Computed values

| Crystal | Symmetry | System | Theory | Remark | ∫(ρ↑ − ρ↓) dV over the atom's Voronoi cell [electrons] |
|---|---|---|---|---|---|
| diamond cubic elemental silicon | Fd-3m, No. 227 | carbon–zinc defect pair (C_Si–Zn_Si), charge 0, spin 1, about C3v symmetry, nucleus: Si with 4 Si at 2.35 to 2.37 Å, 3.86 Å from the atom with the most spin, mean of 6 alike | PBEsol on HSE06 geometries | - | 0.032 |
| 4H-carborundum | - | fluorine–nitrogen defect pair (F_C–N_C), 4H polytype, charge +1, spin 1/2, on the hexagonal site of C and the quasi-cubic site of C, about C1 symmetry, nucleus: Si with 3 C at 1.87 to 1.98 Å, 3.21 Å from the atom with the most spin | r2SCAN on HSE06 geometries | this charge is never the stable one | 0.102 |